Task: estimate the transition-state theory on r2SCAN+rVV10 result for the reaction Ru(chd)(CO)3 → Ru(chd)(CO)2* + CO* (Ru(chd)(CO)3 = tricarbonyl(1,3-cyclohexadiene)ruthenium) at a full inhibitor layer of acetylacetone (enol) (bound by Hacac → C5H7O2* + ½ H2; 2.7 per nm²) on bare Cu(111) (1.48 nm² cell, gas at 10 Pa) (remark: not checked against measurements; an unconfirmed saddle; the inhibitors move aside, over an unknown barrier; with estimated vibrations).
Answer: Arrhenius activation energy of the reaction from the adsorbed state (250 °C) 0.55 eV, log10 of the prefactor of the reaction from the adsorbed state in s⁻¹ (250 °C) 12.5, log10 of the rate constant of the reaction from the adsorbed state in s⁻¹ (250 °C) 7.2, log10 of the reverse rate constant in s⁻¹ (250 °C) -2.0 and log10 of the reaction probability per collision (250 °C) -8.6

Q: What does r2SCAN+rVV10 give for the reaction O-H* + Hf(NMe2)4 → O-Hf(NMe2)3* + HNMe2 (Hf(NMe2)4 = tetrakis(dimethylamido)hafnium) at a full inhibitor layer of benzoic acid (bound by PhCOOH + OH* → C7H5O2* + H2O; 5.0 per nm²), less one molecule per cell, on amorphous HfO2 film surface with an areal OH density of 6.7/nm² (simulation cell cross-section 1.19 nm²) (remark: a surface atom is drawn up, over an unknown barrier; an unconfirmed saddle; one patch of a glass that a learned potential made; the inhibitors move aside, over an unknown barrier)?
A: The Bader charge of the reacting O atom at the transition state is -1.31 e, the Bader charge of the reacting H atom at the transition state is 0.57 e, the Bader charge of the reacting Hf atom at the transition state is 2.47 e and the Bader charge of the reacting N atom at the transition state is -1.26 e.

Q: What does transition-state theory on rev-vdW-DF2//r2SCAN+rVV10 give for the reaction Ru(tmm)(CO)3 → Ru(tmm)(CO)2* + CO* (Ru(tmm)(CO)3 = tricarbonyl(trimethylenemethane)ruthenium) at a full inhibitor layer of 1,2-ethanedithiol (bound by ethanedithiol → C2H5S2* + ½ H2; 3.4 per nm²), less one molecule per cell, on pristine TiN(100) (1.78 nm² periodic slab, gas held at 10 Pa) (remark: not checked against measurements; from a constrained structure, not a true saddle; its electronic state is in doubt; other bonds change too; the product can fall back, so it assumes a further step that takes 1 s; the reference layer relaxed to a lower form; the top may be a constrained point on the way into the layer; with estimated vibrations)?
A: The log10 of the net rate per site in s⁻¹, ignoring competing reactions (150 °C) is -19.6, the log10 of the net rate per site in s⁻¹, ignoring competing reactions (250 °C) is -18.5 and the log10 of the net rate per site in s⁻¹, ignoring competing reactions (350 °C) is -17.6.

Task: estimate the r2SCAN+rVV10 result for the reaction Hf(NMe2)4 → C8H23HfN4* + H* (by C-H scission; Hf(NMe2)4 = tetrakis(dimethylamido)hafnium) at a full inhibitor layer of butanethiol (bound by BuSH → C4H9S* + H*; 4.4 per nm²), less one molecule per cell, on clean NiSi(010) facet (space group No. 62 in the Pnma setting, shortest lattice vector b) (simulation cell cross-section 1.13 nm²) (remark: not checked against measurements; crowded by its periodic images; the inhibitors move aside, over an unknown barrier; the reference layer relaxed to a lower form; the slab has a lower form).
Answer: activation barrier (from the adsorbed state) 1.89 eV

Task: estimate the transition-state theory on rev-vdW-DF2//r2SCAN+rVV10 result for the reaction MoCl5 → MoCl4* + Cl* at a full inhibitor layer of aniline (bound by aniline → C6H6N* + ½ H2; 2.4 per nm²) on bare Ta(110) (1.23 nm² cell, gas at 10 Pa) (remark: not checked against measurements; the adsorbed precursor is ionized, so this holds only at about one per cell; with estimated vibrations).
Answer: log10 of the forward rate per site in s⁻¹, ignoring the reverse reaction (400 °C) 4.1

Q: What does optB88-vdW//r2SCAN+rVV10 give for the reaction Ru(dmbd)(CO)2* + H2 → Ru(dmbd)(CO)2(H2) (which leaves the surface) on amorphous MoO3 with 4.1 OH per nm² (a model of molybdenum's native oxide), carrying the product of Ru(dmbd)(CO)3 → Ru(dmbd)(CO)2* + CO (simulation cell cross-section 1.46 nm²) (remark: not checked against measurements; one patch of a glass that a learned potential made; the precursor's own reaction is doubtful)?
A: The reaction energy (from the separated reactants to the separated products) is 1.61 eV.

Task: estimate the transition-state theory on rev-vdW-DF2//r2SCAN+rVV10 result for the reaction C8H17S* → C8H17* + S* at a full inhibitor layer of 1-octanethiol (bound by OctSH → C8H17S* + ½ H2; 5.7 per nm²) on clean Ru(0001) surface (simulation cell cross-section 1.57 nm²) (remark: r2SCAN+rVV10 missed its lab check on layers' densities and losses; with estimated vibrations).
Answer: Arrhenius activation energy of the forward reaction (250 °C) 0.66 eV, log10 of the rate constant of the forward reaction in s⁻¹ (250 °C) 6.9 and log10 of the forward rate per site in s⁻¹, ignoring the reverse reaction (250 °C) 6.9

Q: What does transition-state theory on rev-vdW-DF2//r2SCAN+rVV10 give for MoCl5 adsorbed on a full inhibitor layer of aniline (bound by aniline → C6H6N* + ½ H2; 3.9 per nm²), less one molecule per cell, on (110) face of molybdenum with a half monolayer of atomic oxygen adsorbed in threefold hollow positions (2×1 periodicity) (simulation cell cross-section 1.82 nm²) (remark: not checked against measurements; the adsorbed precursor is ionized, so this holds only at about one per cell; with estimated vibrations)?
A: The Arrhenius activation energy of molecular desorption (400 °C) is 0.89 eV, the log10 of the rate constant of molecular desorption in s⁻¹ (250 °C) is 8.2, the log10 of the rate constant of molecular desorption in s⁻¹ (400 °C) is 10.2 and the log10 of the rate constant of molecular desorption in s⁻¹ (550 °C) is 11.4.

Q: What does transition-state theory on r2SCAN+rVV10 give for the reaction HfCp(OMe)3 → C8H13HfO3* + H* (by C-H scission, with the H going to the surface's N; HfCp(OMe)3 = (cyclopentadienyl)trimethoxohafnium) on bare TaN(100), cubic phase, distorted (1.54 nm² periodic slab, gas held at 10 Pa) (remark: this method missed its lab check on sticking probabilities; the ideal slab's distortion is peculiar to this cell)?
A: The log10 of the prefactor of the reaction from the adsorbed state in s⁻¹ (250 °C) is 12.6 and the log10 of the rate constant of the reaction from the adsorbed state in s⁻¹ (250 °C) is 1.5.

Q: What does rev-vdW-DF2//r2SCAN+rVV10 give for H2 adsorbed on a full inhibitor layer of diethyl sulfide (bound by Et2S → C2H5S* + C2H5*; 2.7 per nm²) on bare W(110) (1.48 nm² cell) (remark: r2SCAN+rVV10 missed its lab check on layers' densities and losses; the reference surface relaxed to a lower form)?
A: The molecular adsorption energy (negative if bound) is -0.05 eV.

Task: estimate the optB88-vdW//r2SCAN+rVV10 result for MoO2Cl2 adsorbed on a full inhibitor layer of (dimethylamino)trimethylsilane (bound by SiMe3(NMe2) → SiC5H14N* + ½ H2; 1.9 per nm²) on clean Ir(111) surface (simulation cell cross-section 1.59 nm²) (remark: not checked against measurements).
Answer: molecular adsorption energy (negative if bound) -0.80 eV

Task: estimate the transition-state theory on r2SCAN+rVV10 result for bis(ethylcyclopentadienyl)ruthenium adsorbed on a full inhibitor layer of 3-hexyne (bound by hexyne + H* → C6H11*; 2.8 per nm²) on native cobalt oxide, modelled as wurtzite CoO(0001) with 5.7 bridging OH/nm² (simulation cell cross-section 1.40 nm²) (remark: not checked against measurements; with estimated vibrations).
Answer: Arrhenius activation energy of molecular desorption (250 °C) 0.55 eV, log10 of the prefactor of molecular desorption in s⁻¹ (250 °C) 18.2, log10 of the rate constant of molecular desorption in s⁻¹ (150 °C) 11.7 and log10 of the rate constant of molecular desorption in s⁻¹ (250 °C) 12.9

Task: estimate the rev-vdW-DF2//r2SCAN+rVV10 result for the reaction Mo(NtBu)2(NMe2)2 → C12H29MoN4* + H* (by C-H scission; Mo(NtBu)2(NMe2)2 = bis(tert-butylimido)bis(dimethylamido)molybdenum) on native-oxide model for ruthenium consisting of a disordered RuO2 layer on Ru(0001) with 3.8 OH per square nanometre (simulation cell cross-section 1.57 nm²) (remark: not checked against measurements; its electronic state is in doubt; one patch of a glass that a learned potential made).
Answer: reaction energy (from the separated reactants to the adsorbed products, with the surface annealed) -2.19 eV

Q: What does transition-state theory on r2SCAN+rVV10 give for the reaction Ge-H* + MoCl5 → Ge-MoCl4* + HCl on H/Ge(100)-(2×1) at one H per dimer atom (1.28 nm² periodic slab, gas held at 10 Pa) (remark: this method missed its lab check on sticking probabilities)?
A: The log10 of the reverse rate constant in s⁻¹ (250 °C) is 8.4 and the log10 of the reaction probability per collision (250 °C) is -0.9.

Task: estimate the ωB97M-V//r2SCAN+rVV10 result for the reaction OMe* + HfCl4 → Cl* + HfCl3(OMe) on (101)-oriented α-cristobalite SiO2 capped with 4.9 OCH3 per nm² of surface (simulation cell cross-section 1.63 nm²) (remark: r2SCAN+rVV10 missed its lab check on barriers).
Answer: activation barrier (from the adsorbed state) 1.41 eV and transition-state energy (relative to the separated reactants) 0.19 eV

Q: What does transition-state theory on rev-vdW-DF2//r2SCAN+rVV10 give for the reaction C10H23OSi* + H2 → C10H24OSi + H* at a full inhibitor layer of (dimethylamino)dimethyl(octyl)silane (bound by SiMe2(nOct)(NMe2) + H* → SiC10H23* + C2H7N; 2.7 per nm²) on amorphous Al2O3 with 7.2 OH per nm² (1.11 nm² cell, gas at 10 Pa) (remark: r2SCAN+rVV10 missed its lab check on layers' densities and losses; crowded by its periodic images; one patch of a glass that a learned potential made; the slab has a lower form)?
A: The log10 of the reverse rate constant in s⁻¹ (250 °C) is 12.3 and the log10 of the reaction probability per collision (250 °C) is -19.1.